At the rev-vdW-DF2 level, Nb in place of one Al atom 2.9 Å below the Al-terminated NiAl(100) surface (remark: this method missed its lab check on pure metals) shows a segregation energy (from the like site 5.7 Å deep, negative if this site is favored) of -0.22 eV.

At the PBEsol on r²SCAN geometries level, sulfur on the titanium sublattice at the γus configuration for (101̄0) slip by 1/3[1̄21̄0] in hexagonal Ti (titanium) (space group P6₃/mmc) (remark: not checked against measurements; a lower structure may be missing) shows a segregation energy (on the site nearest the fault plane, negative if bound) of -0.001 eV and a segregation energy (on the lowest site near the fault, negative if bound) of -0.479 eV.